Calculated properties

r²SCAN gives LaPtAg (Pnma) an optical absorption per unit volume of a small spherical particle in water between 400 and 700 nm of 17 μm²/μm³ and an optical absorption per unit volume of a small spherical particle in water between 700 and 1350 nm of 7.4 μm²/μm³. r²SCAN gives Rh6Zn5Ge (Cmmm) an optical absorption per unit volume of a small spherical particle in water between 400 and 700 nm of 17 μm²/μm³ and an optical absorption per unit volume of a small spherical particle in water between 700 and 1350 nm of 8.1 μm²/μm³. r²SCAN predicts that Ag2Al3 (P-1) has an optical absorption per unit volume of a small spherical particle in water between 400 and 700 nm of 9.8 μm²/μm³ and an optical absorption per unit volume of a small spherical particle in water between 700 and 1350 nm of 1.7 μm²/μm³. r²SCAN gives Sc2PtAu6 (C2/m) an optical absorption per unit volume of a small spherical particle in water between 400 and 700 nm of 15 μm²/μm³ and an optical absorption per unit volume of a small spherical particle in water between 700 and 1350 nm of 6.0 μm²/μm³. r²SCAN predicts that YRh4Al8 (I4/mmm) has an optical absorption per unit volume of a small spherical particle in water between 400 and 700 nm of 23 μm²/μm³ and an optical absorption per unit volume of a small spherical particle in water between 700 and 1350 nm of 4.6 μm²/μm³. r²SCAN predicts that BaPdIn (P213) has an optical absorption per unit volume of a small spherical particle in water between 400 and 700 nm of 25 μm²/μm³ and an optical absorption per unit volume of a small spherical particle in water between 700 and 1350 nm of 7.8 μm²/μm³. r²SCAN gives Li6Sb2S7 (C2/m) an optical absorption per unit volume of a small spherical particle in water between 400 and 700 nm of 7.8 μm²/μm³ and an optical absorption per unit volume of a small spherical particle in water between 700 and 1350 nm of 7.8 μm²/μm³. r²SCAN predicts that Sr3Ni4Zn2 (C2/m) has an optical absorption per unit volume of a small spherical particle in water between 400 and 700 nm of 22 μm²/μm³ and an optical absorption per unit volume of a small spherical particle in water between 700 and 1350 nm of 6.4 μm²/μm³. r2SCAN+rVV10 predicts that BiNi2Te3 (P-3m1) has an optical absorption per unit volume of a small spherical particle in water between 400 and 700 nm of 18 μm²/μm³ and an optical absorption per unit volume of a small spherical particle in water between 700 and 1350 nm of 4.5 μm²/μm³. r²SCAN predicts that Sc2ZnIn3 (Fmmm) has an optical absorption per unit volume of a small spherical particle in water between 400 and 700 nm of 13 μm²/μm³ and an optical absorption per unit volume of a small spherical particle in water between 700 and 1350 nm of 5.0 μm²/μm³. r²SCAN predicts that Ca2RhAgC (P4/mmm) has an optical absorption per unit volume of a small spherical particle in water between 400 and 700 nm of 24 μm²/μm³ and an optical absorption per unit volume of a small spherical particle in water between 700 and 1350 nm of 6.7 μm²/μm³. r²SCAN predicts that Ba2Au3Si (Pmm2) has an optical absorption per unit volume of a small spherical particle in water between 400 and 700 nm of 23 μm²/μm³ and an optical absorption per unit volume of a small spherical particle in water between 700 and 1350 nm of 6.6 μm²/μm³. r²SCAN gives Ba3Zn4Al2 (C2/m) an optical absorption per unit volume of a small spherical particle in water between 400 and 700 nm of 20 μm²/μm³ and an optical absorption per unit volume of a small spherical particle in water between 700 and 1350 nm of 5.9 μm²/μm³. r²SCAN predicts that Sr2NiCu3As4 (P-4m2) has an optical absorption per unit volume of a small spherical particle in water between 400 and 700 nm of 22 μm²/μm³ and an optical absorption per unit volume of a small spherical particle in water between 700 and 1350 nm of 8.6 μm²/μm³. r²SCAN predicts that Ti2Ni3Cu2 (C2/m) has an optical absorption per unit volume of a small spherical particle in water between 400 and 700 nm of 9.5 μm²/μm³ and an optical absorption per unit volume of a small spherical particle in water between 700 and 1350 nm of 3.5 μm²/μm³. r²SCAN gives ScTiAg4Al2 (P4/mmm) an optical absorption per unit volume of a small spherical particle in water between 400 and 700 nm of 13 μm²/μm³ and an optical absorption per unit volume of a small spherical particle in water between 700 and 1350 nm of 6.9 μm²/μm³. r²SCAN predicts that ZrRe2 (P63/mmc) has an optical absorption per unit volume of a small spherical particle in water between 400 and 700 nm of 11 μm²/μm³ and an optical absorption per unit volume of a small spherical particle in water between 700 and 1350 nm of 3.0 μm²/μm³. r²SCAN gives Ag6Au5 (C2/m) an optical absorption per unit volume of a small spherical particle in water between 400 and 700 nm of 34 μm²/μm³ and an optical absorption per unit volume of a small spherical particle in water between 700 and 1350 nm of 2.2 μm²/μm³. r²SCAN predicts that YNiB4 (I4/mmm) has an optical absorption per unit volume of a small spherical particle in water between 400 and 700 nm of 18 μm²/μm³ and an optical absorption per unit volume of a small spherical particle in water between 700 and 1350 nm of 6.2 μm²/μm³. r²SCAN gives MgRuRh6 (P4/mmm) an optical absorption per unit volume of a small spherical particle in water between 400 and 700 nm of 7.2 μm²/μm³ and an optical absorption per unit volume of a small spherical particle in water between 700 and 1350 nm of 1.7 μm²/μm³. r2SCAN+rVV10 gives PdPtTe3 (R-3m) an optical absorption per unit volume of a small spherical particle in water between 400 and 700 nm of 18 μm²/μm³ and an optical absorption per unit volume of a small spherical particle in water between 700 and 1350 nm of 3.5 μm²/μm³. r2SCAN+rVV10 predicts that Rb2MgTlSb2 (Ibam) has an optical absorption per unit volume of a small spherical particle in water between 400 and 700 nm of 9.3 μm²/μm³ and an optical absorption per unit volume of a small spherical particle in water between 700 and 1350 nm of 5.0 μm²/μm³. r²SCAN predicts that Y2ScRu (Imm2) has an optical absorption per unit volume of a small spherical particle in water between 400 and 700 nm of 17 μm²/μm³ and an optical absorption per unit volume of a small spherical particle in water between 700 and 1350 nm of 6.4 μm²/μm³. r²SCAN predicts that MgTi2Ni3 (P4/mmm) has an optical absorption per unit volume of a small spherical particle in water between 400 and 700 nm of 12 μm²/μm³ and an optical absorption per unit volume of a small spherical particle in water between 700 and 1350 nm of 8.1 μm²/μm³.